Simulation summary

DFT (r2SCAN) run on CaCu5In2 (Immm) finished: cell volume per atom = 17.6 Å³ per atom
DFT (r2SCAN) run on Sc8Mo (I4/mmm) finished: unscreened plasma frequency = 1.66 eV, vF,rms = 1.56 ×10⁵ m/s, product of electrical resistivity ρ and carrier mean free path λ = 30.0 ×10⁻¹⁶ Ω m², plasma frequency along the direction where it is lowest = 1.49 eV, maximum Drude plasma frequency = 1.94 eV, ρλ product along the best axis = 22.3 ×10⁻¹⁶ Ω m²
DFT (r2SCAN) run on Y4AlTe (Pnma) finished: principal EFG component Vzz at the Al site = -1.41 ×10²¹ V/m², quadrupole asymmetry parameter for aluminum = 0.74, absolute value of eQV_zz/h at the aluminum nucleus = 5.01 MHz, highest nuclear quadrupole resonance frequency of aluminum = 1.38 MHz, principal EFG component Vzz at the Te site = -5.72 ×10²¹ V/m², quadrupole asymmetry parameter for tellurium = 0.41
hybrid DFT (HSE06) run on Ag6SiF12 (R-3) finished: calculated bandgap energy = 0.00 eV
r2SCAN+rVV10 shifted to the HSE06 gap run on Rb2YBiS4 (P2/m) finished: index of refraction at 589 nm almost perpendicular to the ab-plane = 2.43, n (E ∥ b, λ = 589 nm) = 2.67, index of refraction at 589 nm along a principal axis tilted 4° from a = 2.68
DFT (r2SCAN) run on YNb(PO4)2(SO4) (Cc) finished: principal EFG component Vzz at the S site = -2.45 ×10²¹ V/m², quadrupole asymmetry parameter for sulfur = 0.47, absolute value of eQV_zz/h at the sulfur nucleus = 4.12 MHz, highest nuclear quadrupole resonance frequency of sulfur = 2.13 MHz
DFT (r2SCAN) run on ScTi2Al (Cmcm) finished: mean Sc Bader volume = 13.5 Å3, mean Ti Bader volume = 16.7 Å3, mean Al Bader volume = 29.3 Å3
r2SCAN+U run on NbWO4 (Cmmm) finished: mh* along b = 0.82 m_0, mh* along a = 2.0 m_0, mh* along c = 3.3 m_0
DFT (r2SCAN) run on AcNiSbH (P3m1) finished: imaginary dielectric function ε2 (interband only) at 0.5 eV = 24, imaginary dielectric function ε2 (interband only) at 0.75 eV = 15, imaginary dielectric function ε2 (interband only) at 1 eV = 10, imaginary dielectric function ε2 (interband only) at 1.25 eV = 6.4, imaginary dielectric function ε2 (interband only) at 1.5 eV = 3.8, imaginary dielectric function ε2 (interband only) at 2 eV = 6.2
DFT (r2SCAN) run on Pt4Cu3 (R3) finished: (ρλ)_max (worst transport axis) = 17.4 ×10⁻¹⁶ Ω m²
DFT (r2SCAN) run on CoRh5Zn4 (P4/mmm) finished: occupation n_3d per Co atom = 7.4, occupied Co 3d band center relative to the Fermi level = -3.74 eV, occupation n_4d per Rh atom = 8.6, occupied Rh 4d band center relative to the Fermi level = -2.22 eV, occupation n_3d per Zn atom = 10, occupied Zn 3d band center relative to the Fermi level = -6.79 eV
DFT (r2SCAN) run on Sc2ZrAl5 (I4/mmm) finished: real dielectric function ε1(633 nm) = -0.15, imaginary part of the dielectric constant at a wavelength of 633 nm = 32